Calculated properties

crystal	symmetry	system	method	remark	result
Ru	#194	adsorbed S* on the (0001) facet, unreconstructed, B step (close-packed, triangular microfacet), vicinal (01-19), mean terrace width 10.5 Å, alternating A and B steps, 1 S per 8.1 Å of step, S in a step fcc hollow bonded to 1 terrace Ru and 2 step-edge Ru	PBEsol	not checked against measurements	ΔE vs. lowest-energy terrace site -0.09 eV
rutile MgF<sub>2</sub>	#136	substitutional oxygen on the fluorine site	HSE06	the carriers may be the host's own; a charge may not be stable; the host's gap may be too narrow; not checked against measurements	transition level ε(+/3+) measured from the VBM 0.32 eV; transition level ε(+/3+) measured down from the CBM 9.15 eV
a-InGaZnO (In:Ga:Zn = 2:1:3)	-	H atom (of a hydroxyl; nearest O at 1.013 and 1.49 Å; its O has Zn at 1.98 Å (which has 4 O), In at 2.17 Å (6 O), Zn at 2.19 Å (5 O)) at interstitial H (charge +1; as a hydroxyl; nearest metals Zn at 2.4 Å, Zn at 2.5 Å, In at 2.5 Å, Ga at 2.7 Å and In at 2.7 Å)	HSE06 on r²SCAN geometries	such values missed their lab check, which had only other elements; a learned potential made the glass; includes a lasting rearrangement of the glass	²H quadrupole coupling constant C_Q 0.157 MHz; EFG asymmetry parameter η 0.13
a regular Hf atom (as a self-trapping site) near the interface of HfO2/SiO2 on Si0.75Ge0.25(001) strained to Si	-	2.8 Å into the amorphous HfO2 from interface 3, the second interface of SiO2 with HfO2, at a site bonded to 5 O, Fermi level at the VBM of Si0.75Ge0.25	HSE06	one site in one model; not checked against measurements	E<sub>f</sub>(0) vs. as-built neutral site 0.00 eV
4H-SiC	-	pair made of substitutional magnesium on the silicon site and fluorine at an interstitial site, at the k site of Si, total magnetic moment 1 μ_B for q = 0 and 0 μ_B for q = -1	r2SCAN	one vibration describes it poorly; such values missed their lab check	HR factor, q = 0, starting at the q = -1 geometry 9.0; effective mode energy in charge state 0, one-dimensional 0/-1 configuration coordinate 28 meV; HR factor, q = -1, starting at the q = 0 geometry 14; effective mode energy in charge state -1, one-dimensional 0/-1 configuration coordinate 25 meV; PL FWHM (0 K, electron capture, initial charge 0) 0.29 eV; emission FWHM at 0 K for hole capture in charge state -1 0.25 eV
clean monoclinic HfO<sub>2</sub>(001) slab	-	surface Hf atom (bonded to 6 O, and to F of the adsorbate; 1.1 Å below the adsorbate-free surface's top heavy atom) beside intact adsorbed SiF4, at a coverage of 0.95/nm²	r²SCAN+rVV10	the surface is metastable, as it has a lower form; at best metastable, as a reacted form is lower; a bond of the surface opens	smallest bonded Hf–O distance 1.98 Å; largest bonded Hf–O distance 2.36 Å; substrate–adsorbate bond distance d(Hf–F) 2.34 Å
gaseous Co(CH3N(CH3)NH)Cl	-	-	ωB97X-D3(BJ)	-	dipole moment 5.69 D
amorphous In-Ga-Zn oxide (In:Ga:Zn = 10:1:1)	-	In atom (neighbours O at 2.17, 2.20, 2.21, 2.29 and 2.31 Å; H at 1.81 Å; nearest metal In at 3.36 Å; 1.81 Å from the defect) at interstitial H (charge -1; as H on metal; nearest metals In at 1.8 Å, In at 2.6 Å, In at 2.9 Å, In at 3.0 Å and In at 3.1 Å)	r²SCAN ΔSCF	not checked against measurements; a learned potential made the glass; the structure isn't a minimum in HSE06; usually not the lowest form at this charge; without the cell's charged background, about 0.2 eV higher per unit of positive charge	In 3d binding energy relative to the average for indium in the defect-free film -0.38 eV
unmodified copper (100)	-	ordered monolayer of the amine C10H6F17N (R-NH2 → RNH2*, R = 1H,1H,2H,2H-perfluorodecyl), surface density 3.16 molecules per nm², 1 in each cell	optB88-vdW on rev-vdW-DF2 geometries	this kind of calculation missed its lab check; such changes were mostly too negative; noisy by about 0.05 eV	work function difference (coated minus uncoated) -0.83 eV
an O vacancy near the interface of monoclinic ZrO2(001) on amorphous SiO2	-	1.9 Å into the amorphous SiO2 from interface 2, at a site bonded to 2 Si	r2SCAN	one site in one model; shallow levels aren't counted	lowest-formation-energy charge state at the VBM of monoclinic ZrO<sub>2</sub> 2 e; lowest-formation-energy charge state for E<sub>F</sub> at the conduction band edge of m-ZrO<sub>2</sub> 0.00 e
clean β2(2×4)-reconstructed InAs(001)	-	reaction Si2H6(g) → SiH3* + SiH3* (dissociative adsorption; SiH3 goes to the In atom and SiH3 to the As atom) at a threefold atom at the trench's edge and the dimer atom that it bears (bare In and bare As), 2.96 nm² surface cell	transition-state theory on RPBE//r²SCAN+rVV10	r2SCAN+rVV10 missed its lab check on barriers	log10 of the rate in s⁻¹ per unoccupied site for gas-phase reactant at 1 Torr crossing the barrier at 400 °C -10.7; log10 of the rate in s⁻¹ per unoccupied site for gas-phase reactant at 1 Torr crossing the barrier at 550 °C -8.4; log10 of the rate in s⁻¹ per unoccupied site for gas-phase reactant at 1 Torr crossing the barrier at 700 °C -6.8
gaseous Mg(iPr)2⁻	-	doublet, anion of: diisopropylmagnesium	ωB97X-D3(BJ)	-	E<sub>ZPE</sub> 4.962 eV
SiMe4 adsorbed on bare GaAs(110)	-	non-dissociative adsorption, θ = 0.74 nm⁻²	HSE06-D3//r²SCAN+rVV10	the same calculation in r2SCAN+rVV10 missed its lab check	electronic adsorption energy ΔE<sub>ads</sub>, exothermic negative -0.63 eV
aqueous-phase Si–H scission of SiH<sub>3</sub>-H by the NH<sub>2</sub>O⁻ ion	-	extra explicit waters: 3, etchant: 1 M, mechanism: associative	LC-ωPBE-D3(BJ)/SMD//B3LYP-D4	this method missed its lab check; the change with temperature is unreliable	log10 k (Eyring, per bond, k in s⁻¹, 80 °C, 1 M etchant) 1.1
cubic Y<sub>2</sub>O<sub>3</sub>	-	pair made of substitutional calcium on the yttrium site and substitutional zirconium on the yttrium site, most stable geometry for each charge state	DD-r²SCAN	not checked against measurements	lowest principal value of the force dipole tensor at defect charge q = 0 (positive when it dilates the crystal) -6.7 eV; intermediate principal elastic dipole component, charge 0 (sign convention: positive = expansive) -5.3 eV; P<sub>1</sub> in the 0 charge state (elastic dipole principal values ordered P<sub>1</sub> ≥ P<sub>2</sub> ≥ P<sub>3</sub>, positive for dilatation of the crystal) -3.5 eV
OH-terminated α-cristobalite SiO<sub>2</sub>(101) with 4.9 single Si-OH groups per nm²	-	band of the O-H stretch of hydrogen-bonded OH bonded to Si (one mode per cell) at the reacting site before the step O-MoCl4* + BEt3 → O-MoEtCl3* + BEt2Cl (earlier: MoCl5 binds at O-H and loses Cl as HCl), cell area 1.6 nm²	rev-vdW-DF2	such values missed their lab check in r2SCAN+rVV10	harmonic frequency 3483 cm-1
amorphous indium gallium oxide with an atomic In:Ga ratio of 3:1	-	O atom (bonded to 4 In; 2.36 Å from the defect) at interstitial H (charge -1; as a hydroxyl; nearest metals Ga at 2.4 Å, In at 2.6 Å, In at 2.7 Å, In at 2.8 Å and In at 2.9 Å)	r2SCAN	not checked against measurements; a learned potential made the glass; metals trap two of the electrons, and in HSE06 such forms are almost never as stable as charge +1; includes a lasting rearrangement of the glass; without the cell's charged background, about 0.2 eV higher per unit of positive charge; with the core hole its sign may differ	initial-state O 1s core-level shift (CLS) from the mean O binding energy in the defect-free film 0.01 eV; defect-induced initial-state shift in the O 1s binding energy of the same atom 0.35 eV
an extra In atom in amorphous La2O3	-	charge +1, Fermi level at mid-gap, mean over cells' lowest sites	PBEsol on r²SCAN geometries	not checked against measurements; a learned potential made the glass; the glass settled further in some cells; this method may prefer other sites	heat of solution relative to bulk In -0.40 eV; solution energy (atomic In reference) -3.12 eV
amorphous In-Ga-Zn oxide (In:Ga:Zn = 5:1:3)	-	O atom (bonded to 1 Ga and 3 Zn; 3.06 Å from the defect) at an O vacancy holding one H (charge -1; as H on metal; the missing O was bonded to 4 In; nearest metals In at 1.7 Å, In at 1.8 Å, In at 2.2 Å, In at 2.4 Å and Zn at 3.2 Å)	r2SCAN	such values missed their lab check; a learned potential made the glass; it may ionize in a larger cell; metals trap two of the electrons, and in HSE06 such forms are almost never as stable as charge +1	¹⁷O C_Q -1.48 MHz; EFG asymmetry parameter η 0.84
shorted metal-ferroelectric-metal structure of Pca2_1 Hf<sub>0.5</sub>Zr<sub>0.5</sub>O<sub>2</sub>(111) with Ru(0001) as top and bottom electrodes	-	film of 6 cation layers, cation-ordered alloy, lattice-matched hcp Ru, sharp interfaces and one domain, cubic fluorite as the P = 0 reference, first metal plane of the top electrode made of W, P down, away from the top interface	r²SCAN+rVV10	the same calculation in HSE06 missed its lab check	n-type SBH (polarization away from the interface) 1.55 eV; Schottky barrier for electrons Φ<sub>Bn</sub> (P toward the contact) 2.05 eV; Schottky barrier for holes Φ<sub>Bp</sub> (P away from the contact) 3.01 eV; hole barrier height for polarization directed toward the interface 2.52 eV
(Be, Zr)-codoped AlN in the rocksalt structure (8.33% and 8.33% of cation sites, respectively)	-	zero external stress, random alloy modelled by one Al<sub>40</sub>Be<sub>4</sub>Zr<sub>4</sub>N<sub>48</sub> SQS	PBEsol	not checked against measurements	cell parameter a 4.102 Å
β-Ga<sub>2</sub>O<sub>3</sub>	-	substitutional sulfur on the oxygen site, charge +1, spin 1/2, on the O site with 3 Ga at a mean 1.91 Å, about C1 symmetry, nucleus: S with 3 Ga at 2.22 to 2.46 Å and 1 O at 2.54 Å, part of the defect and with the most spin	DD-PBE0 on HSE06 geometries	this charge is never the stable one; the isotropic part lacks core polarization	³³S Fermi contact hyperfine coupling 67.0 MHz; ³³S anisotropic hf interaction constant b (A<sub>parallel</sub> = a<sub>iso</sub> + 2b) 59.5 MHz
clean (10-10) surface of AlN	-	F atom (bonded to C, and to Al of the surface; F-C 1.50 Å, F-surface Al 1.95 Å) of intact adsorbed hexafluoroacetylacetone (enol), at a coverage of 1.08/nm²	r²SCAN ΔSCF on r²SCAN+rVV10 geometries	not checked against measurements; at best metastable, as a reacted form is lower	F 1s binding energy minus that of F bonded to C in gaseous hexafluoroacetylacetone at 1.32 Å from its non-hydrogen neighbor -1.58 eV; initial-state part of the F 1s shift (relative to F bonded to C in gaseous Hhfac, 1.32 Å from its heavy neighbour) 0.48 eV; final-state (screening) part of the F 1s shift (relative to F bonded to C in gaseous Hhfac, 1.32 Å from its heavy neighbour) -2.06 eV
baddeleyite (ZrO<sub>2</sub>)	-	pair made of substitutional gallium on the zirconium site and substitutional tantalum on the zirconium site, charge +1, spin 1/2, about C1 symmetry, nucleus: Zr with 7 O at 2.04 to 2.30 Å, 2.3 Å from the atom with the most spin	HSE06	a lower, rearranged state exists; the isotropic part lacks core polarization	⁹¹Zr dipolar hyperfine term T (A∥ = a<sub>iso</sub> + 2T) 0.59 MHz
a-InGaZnO<sub>4</sub> (low density, 4.75 g/cc)	-	O atom (neighbours Ga at 1.90 Å (which has 4 O), Zn at 1.97 Å (4 O), In at 2.16 Å (5 O), In at 2.42 Å (5 O)), pristine, quenched model 5, 1 eV broadening, energies calibrated against the measured ZnO peak	r²SCAN with a full core hole	not checked against measurements; a learned potential made the glass	cross section at the 1st of 4 maxima in the O K-edge NEXAFS spectrum 0.93 Mb; peak absorption cross section at the oxygen K edge (2nd peak out of 4) 0.88 Mb; O K-edge XANES peak cross-section (peak 3 of 4) 0.69 Mb; oxygen K-edge X-ray absorption cross section at peak 4 of 4 0.40 Mb
Si-Si bond cleavage in SiH(SiH<sub>3</sub>)<sub>2</sub>-SiH<sub>3</sub> (a cluster model of silicon) by OH⁻ in aqueous solution	-	extra explicit waters: 4, etchant: 1 M, mechanism: associative	ωB97M-V/SMD//B3LYP-D4	this method missed its lab check	free energy of activation ΔG<sub>act</sub> (25 °C, max. rise from reactants or any prior minimum) 57.3 kJ mol⁻¹; log10 k (Eyring, per bond, k in s⁻¹, 25 °C, 1 M etchant) 2.8; base-10 logarithm of the second-order rate constant per bond in L/(mol·s) from the Eyring equation at 25 °C and infinite dilution 2.8
A-La<sub>2</sub>O<sub>3</sub>	-	pair made of substitutional silicon on the lanthanum site and hydrogen at an interstitial site, charge +2, C1 but nearly Cs symmetry, local vibrational mode: the 2nd highest of 7	r2SCAN	may depend on the cell's size and k-points	fractional contribution of the defect's silicon atom to the kinetic energy of the mode 0.46; fraction of the mode's kinetic energy on an O atom 1.65 Å from the defect's Si (largest fraction among 3 such atoms) 0.29; mode kinetic energy fraction on O at 1.65 Å from the defect Si atom (2nd highest value among 3 such neighbors) 0.15; fractional contribution of the defect's hydrogen atom to the kinetic energy of the mode 0.05; mode kinetic energy fraction on O at 1.65 Å from the defect Si atom (3rd highest value among 3 such neighbors) 0.04; angle between the c axis and the displacement of the defect Si atom 85 degrees
substitution step from [NbO(C<sub>2</sub>H<sub>3</sub>O<sub>2</sub>)(OH)<sub>2</sub>(H<sub>2</sub>O)<sub>2</sub>] + C<sub>2</sub>H<sub>4</sub>O<sub>2</sub> to [NbO(C<sub>2</sub>H<sub>3</sub>O<sub>2</sub>)(C<sub>2</sub>H<sub>4</sub>O<sub>2</sub>)(OH)<sub>2</sub>(H<sub>2</sub>O)] + H<sub>2</sub>O in water	-	ligand, in any protonation state: acetate	PBE0-D3(BJ)/SMD//B3LYP-D4 with no outer waters	not checked against measurements, and ωB97M-V/SMD's mean absolute error on binding constants is 9.3 log units	log K at 25 °C -1.5
β-Si<sub>3</sub>N<sub>4</sub>	#176	pair made of substitutional phosphorus on the silicon site and substitutional titanium on the silicon site, charge 0, spin 1/2, about C1 symmetry, nucleus: Ti with 4 N at 1.91 to 1.98 Å, part of the defect and with the most spin	DD-PBE0 on HSE06 geometries	transition-metal guests' couplings missed their lab check; much of the isotropic part may be the PAW potential's error; the orbital term is left out, and may be large	⁴⁷Ti Fermi contact term a<sub>iso</sub> 31.1 MHz
the reaction TiCl4* → TiCl3* + Cl* on Si-terminated C54-TiSi2(111) precovered with 5.9 I per nm²	-	1.36 nm² cell	rev-vdW-DF2	this method missed its lab check on clean surfaces' barriers; the layer has a lower arrangement that the search missed; any barrier to entering the layer is left out; only an estimate, as no saddle converged	transition-state energy relative to the gas-phase reactant 0.09 eV
a-InGaZnO (In:Ga:Zn = 5:1:6)	-	Zn atom (bonded to 4 O; 3.64 Å from the defect) at an O vacancy (charge +2; the missing O was bonded to 2 In and 2 Zn; nearest metals Zn at 2.1 Å, In at 2.2 Å, In at 2.3 Å, Zn at 2.4 Å and Zn at 3.2 Å)	r2SCAN	not checked against measurements; a learned potential made the glass; without the cell's charged background, about 0.2 eV higher per unit of positive charge; with the core hole its sign may differ	initial-state Zn 1s core-level shift (CLS) from the mean Zn binding energy in the defect-free film 0.05 eV; defect-induced initial-state shift in the Zn 1s binding energy of the same atom 0.12 eV
bare MgO(100)	-	ordered monolayer of the thiol C10H5F17S (R-SH → RS* + H*, R = 1H,1H,2H,2H-perfluorodecyl, H* on a surface anion), 2.84 molecules per nm², 1 per cell	rev-vdW-DF2	this kind of calculation missed its lab check; protons moved, so the layer isn't quite the equation's product	monolayer thickness d between the uppermost atoms of the uncoated substrate and of the molecules, neglecting H 12.3 Å